crystal	functional	calculated lower sheet's gap [eV]	calculated upper sheet's gap [eV]
PtS2 on Mo0.5W0.5S2	HSE06 with r²SCAN's spin-orbit shift	2.05	2.62
monolayer PdSe2 stacked on monolayer WTe2	HSE06 with r²SCAN's spin-orbit shift	1.14	2.25
monolayer Mo0.25W0.75Se2 stacked on monolayer WSe2	HSE06 with r²SCAN's spin-orbit shift	1.72	1.74
monolayer PbFI stacked on monolayer In2Se3-tet	HSE06 with r²SCAN's spin-orbit shift	1.50	2.77
monolayer In2Se3-oct stacked on monolayer MoS2	HSE06 with r²SCAN's spin-orbit shift	2.07	1.50
LaOBr on BiBrTe	HSE06 with r²SCAN's spin-orbit shift	1.41	5.54
monolayer CaFI stacked on monolayer MoTe2	HSE06 with r²SCAN's spin-orbit shift	1.37	5.25
monolayer LaOCl stacked on monolayer phosphorene	HSE06 with r²SCAN's spin-orbit shift	1.55	5.90